Calculated properties

LDA gives tetragonal V₃Mo₅ (space group P4/mmm) a near-Fermi-level density of states (DOS, window half-width ≈ 0.2 eV) of 0.577 states/eV per atom. r2SCAN gives tetragonal Mg₂SnGeAs₄ (space group I-4) a cell volume per atom of 26 Å³/atom. PBEsol gives tetragonal Ta₂WTi₂ (space group I4mm) a cell volume per atom of 17 Å³/atom. PBEsol+DMFT predicts that cubic TiTaMoIr (space group F-43m) has a highest long-lived on-site d-electron moment in the paramagnetic (PM) phase of 0.021 μB, a maximum instantaneous local moment of a d shell of 1.667 μB and a QP mass enhancement of 1.059. LDA gives trigonal Ta₄WC₂N₃ (space group P3m1) a cell volume per atom of 11 Å³/atom. MACE-MPA-0 (machine-learned potential) predicts that La2PdZnAs2O2 (space group P-4m2) (+2.4% biaxial strain in the (110) plane, other dimensions held) has a ΔE vs. the undeformed cell of 11.61 meV per atom and a ⟨σ∥⟩ (tension positive) of 3.932 GPa. optB88-vdW predicts that tetragonal WFe₂Ni (space group P4/mmm) (at 7.5 GPa) has a cell volume per atom of 12 Å³/atom. r2SCAN gives hexagonal Sc₃Cu₄Si₂ (space group P-62m) a mass density of 5.334 g/cm3, a mean NN distance of 2.523 Å, a lattice parameter a of 6.385 Å, a unit cell dimension c of 3.925 Å and a mean first-shell distance ⟨R⟩ for the Cu site of 2.731 Å. PBEsol predicts that orthorhombic TaPt (space group Cmcm) (remark: without LO-TO splitting) has a highest Γ-point phonon frequency of 194 cm⁻¹. HISS gives tetragonal Cr₂NiPtN (space group P4/mmm) a magnetic moment of 1.7 Bohr magnetons per atom. r2SCAN gives cubic ordered Mg₀.₂₅Cd₀.₇₅O (space group P-43m) a mass density of 5.870 g/cm3, a mean NN distance of 2.061 Å, a lattice parameter a of 4.938 Å and a mean bond length between the O site and its 4 nearest neighbours of 2.142 Å. PBEsol predicts that trigonal Pb₆STe₅ (space group P-3m1) has a formation enthalpy of -0.4 eV per atom. MACE-MPA-0 (machine-learned potential) gives Mg2SnGeO6 (space group R3) a cell volume per atom of 11 Å³/atom. PBEsol gives rhombohedral ordered K₀.₈Li₀.₂I (space group R-3m) a directionally averaged hole effective mass (harmonic mean) of 4.719 m_0, an arithmetic mean of the Voigt and Reuss shear moduli of 5.68 GPa, a VRH Young's modulus of 14.98 GPa, an elastic stiffness c11 of 18.24 GPa and an elastic stiffness c12 of 10.52 GPa. M06-2X predicts that LiBa4CuC2O10 (space group I-42m) has a computed band gap of 6.2 eV. PBEsol predicts that Lu2HfN3 (space group P-3m1) has a cell volume per atom of 12 Å³/atom. PBEsol gives monoclinic Ca₂Mn₂Rh₂As₃P (space group C2) (remark: doubtful: it relaxed to a cell whose proportions differ from the given one's by over 8%) a formation enthalpy of -0.7 eV per atom. r²SCAN+D3(BJ) predicts that monoclinic C₂ZnN₂S₂ (space group P2₁/c) has a mean bond length between the Zn site and its 2 nearest neighbours of 1.927 Å. PBEsol predicts that orthorhombic BaYAgSTe₂ (space group Cmcm) has a bulk elastic modulus of 48 GPa. HSE06 predicts that K2HgBr3Cl (space group Cm) has a computed band gap of 3.1 eV. MS-B86bl gives orthorhombic HfPbO₄ (space group Cmmm) a cell volume per atom of 14 Å³/atom. r2SCAN gives Pb4SSe2Te (space group P4/mmm) an average electron effective mass of 0.15 m_0. r²SCAN+rVV10 predicts that WSSe (space group C2/m) has a mean bond length between the W site and its 6 nearest neighbours of 2.482 Å. HSE06 gives monoclinic AlNbO₄ (space group P2/c) a computed Eg (direct) of 4.902 eV.